DFT-PBE predicts that orthorhombic Co5Fe7Pt2 in Cmmm has a N(E) within ~0.4 eV of EF of 0.773 states/eV per atom, a degree of spin polarisation around EF of -54.41 % and a maximum spin magnetic moment on a single atom of 2.900 Bohr magnetons.
DFT-PBEsol gives Sb substituting for Se in a sheet of Al2TeSe (1 in 9) (remark: doubtful) an EA of 4.98 eV.
WC gives tetragonal SSeZn2 in P-4m2 (remark: doubtful: it includes the strain energy of another functional's geometry) a ZnS–ZnSe mixing energy (F-43m endmembers as reference) of 9.679 meV per atom.
DFT-PBEsol predicts that the (10-10) surface of hcp Tc in P63/mmc (7.1 Å film) has a N(E) within ~0.2 eV of EF of 1.081 states/eV per atom.
DFT-PBE predicts that a neutral Ti interstitial in hexagonal BSnTi2 in P63/mmc (32-atom cell) has a N(E) within ~0.4 eV of EF of 0.456 states/eV per atom.
DFT-PBEsol predicts that substitutional O on the N site in tetragonal BaCa2NSb in P4/mmm (12.5% O) (remark: doubtful) has a total magnetization of the cell of 0.000 Bohr magnetons and a maximum spin magnetic moment on a single atom of 0.000 Bohr magnetons.
WC predicts that tetragonal Ba2CaO12PbZr4 in I4/mmm has an effective mass of electrons of 0.50 m0.
DFT-PBE predicts that monoclinic GeO7Sc2Si in Cm has an effective mass of electrons of 2.34 m0.
DFT-PBE gives the (001) surface of Rh in Fm-3m (23.0 Å film) a N(E) within ~0.2 eV of EF of 1.465 states/eV per atom.
DFT-PBEsol predicts that orthorhombic As3GaIn4P2 in Imm2 has a formation energy per atom of -0.22 eV atom⁻¹.
PBE+D3(BJ) predicts that substitutional Cd on the In site in CuAu-I AlAs2In (under +2.4% of biaxial strain in the (001) plane (on the ordered crystal's own axes), 12.5% Cd) has a calculated max. energy gap near EF of 0.575 eV and a calculated gap between the highest occupied and lowest unoccupied levels of 0.000 eV.
DFT-PBE gives a (110)-oriented cubic Fe3Pd surface in Fm-3m (8.3 Å film) a N(E) within ~0.2 eV of EF of 0.895 states/eV per atom, a degree of spin polarisation around EF of -65.91 % and a maximum spin magnetic moment on a single atom of 2.998 Bohr magnetons.
PBE+D3(BJ) predicts that a neutral O interstitial in trigonal MoS2Se6W3 in P3m1 (36-atom cell) has a largest atomic shift in the host crystal of 1.564 Å.
PBE+D3(BJ) predicts that the (010) surface of Ba2CuO3 in Immm (6.2 Å film) has a N(E) within ~0.2 eV of EF of 0.443 states/eV per atom.
HSEsol predicts that a 2D sheet of monoclinic SSb4Se2Te3 in Cm (1 layer) has a calculated Eg^dir of 1.219 eV.
PBEsol+D3(BJ) gives a (11-20)-oriented trigonal AsIn3Sb2 surface in P-3m1 (4.1 Å film) a vacuum work function of 4.13 eV.